Within r²SCAN, In2BePd6 [P-62m] is found to have a B0 of 146 GPa.
Within r²SCAN+rVV10, InBiO3 [R-3] is found to have a B0 of 59 GPa.
Within GGA-PBE, Lu2Hf2S3 [P-3m1] (no spin) is found to have a B0 of 109 GPa.
ZnNi2Sm [R-3m] was studied in GGA-PBE, where its B0 equals 108 GPa.
K2W4O13 [P-1] was studied in r²SCAN+rVV10, where its B0 equals 68 GPa.
TbCr2B6 [Immm] was studied in GGA-PBE, where its B0 equals 236 GPa.
Sc2CsF7 [Cmcm] was studied in r²SCAN+rVV10, where its B0 equals 29 GPa.
NbRbB2O6 [Pmn21] was studied in r²SCAN, where its B0 equals 49 GPa.
Cd3AuPt2 [P4/mmm] was studied in r²SCAN, where its B0 equals 137 GPa.
Within GGA-PBE, VS [I41md] is found to have a B0 of 169 GPa.
Ru2SrSi2 [I4/mmm] (non-spin-polarized) was studied in r²SCAN, where its B0 equals 78 GPa.
Within GGA-PBE, VIr8 [I4/mmm] is found to have a B0 of 335 GPa.